The (100) surface of Mg2ZnSSe2 (Cmc21) (12.3 Å film) was studied in DFT-PBEsol, where its electron affinity equals 3.5 eV. The (001) surface plane of CrO3Y (#62) (t_film = 5.2 Å) was studied in DFT-PBEsol (remark: not the ground state), where its electron affinity equals 3.5 eV. A neutral Sn monovacancy in a sheet of PtS2Se2Sn (supercell of 36 atoms) was studied in hybrid DFT (HSE06) (remark: doubtful), where its electron affinity equals 4.7 eV. Within HSE12s, the (11-20) surface plane of BrF2Rb (#166) (t_film = 9.1 Å) is found to have an electron affinity of 2.3 eV. The (010) surface plane of Au2BaGeTe4 (#23) (t_film = 11.9 Å) was studied in PBEsol+D3(BJ), where its electron affinity equals 4.5 eV. Within DFT-PBEsol, the (100) surface plane of FSeZn (#5) (t_film = 13.6 Å) is found to have an electron affinity of 4.8 eV. As measured, SnO2 (P42/mnm) has an electron affinity of 4.8 eV. Within MVS, the (001) surface of SnO2 (Pnma) (11.3 Å film) is found to have an electron affinity of 6.3 eV. Within optB88-vdW, the (11-20) surface plane of C4Hf2SiTi (#156) (t_film = 8.5 Å) is found to have an electron affinity of 2.8 eV. A sheet of GaInSeTe (#156) (1 ML) was studied in HISS (remark: doubtful), where its electron affinity equals 4.5 eV. A (110) film of B4CO4 (about 12 Å thick (on the ordered crystal's own axes), with S for the outermost O) was studied in BLYP, where its electron affinity equals 3.7 eV. Within hybrid DFT (HSE06), the (001) surface plane of Ag2Ba2S2Se (#12) (t_film = 5.9 Å) is found to have an electron affinity of 2.3 eV. The (001) surface plane of Bi3GaO6 (#14) (t_film = 16.2 Å) was studied in DFT-PBEsol (remark: doubtful: the cells may differ in a second way, such as a distortion that only some of them made, so their differences needn't come from the stated change), where its electron affinity equals 3.0 eV. Within HSE12s, a sheet of CoCl3 (R-3) (1 layer) is found to have an electron affinity of 4.7 eV. The (100) surface plane of Cu2MgS4Si (#121) (t_film = 13.4 Å) was studied in DFT-PBEsol, where its electron affinity equals 4.5 eV. Within DFT (r2SCAN), the (11-20) surface plane of C2CsPtRb (#156) (t_film = 5.5 Å) is found to have an electron affinity of 0.3 eV. A sheet of F6FeY (#12) (2 ML) was studied in DFT (r2SCAN), where its electron affinity equals 6.4 eV. The (11-20) surface plane of BeK4P2 (#166) (t_film = 11.0 Å) was studied in HSEsol, where its electron affinity equals 1.7 eV. Within r2SCAN+rVV10, the (100) surface of YAgSe2 (P-421m) (6.6 Å film) is found to have an electron affinity of 4.0 eV. Within hybrid DFT (HSE06), a sheet of ilmenite O3SnTi (1 ML) is found to have an electron affinity of 2.8 eV. P incorporated on the O sublattice in a sheet of Cl4MoOTl (1/4 substitution) was studied in HSE03, where its electron affinity equals 5.4 eV. Within optB88-vdW, the (11-20) surface plane of AsAu2PSr2 (#187) (t_film = 8.8 Å) is found to have an electron affinity of 3.5 eV. A sheet of GeO3Sn (#148) (1 ML) was studied in HISS, where its electron affinity equals 1.5 eV. The (11-20) surface plane of AlBaF6Li (#149) (t_film = 10.3 Å) was studied in vdW-DF-C09, where its electron affinity equals 1.6 eV. Within DFT (LDA), the (100) surface plane of CdCl2F2Rb2 (#139) (t_film = 9.1 Å) is found to have an electron affinity of 2.6 eV.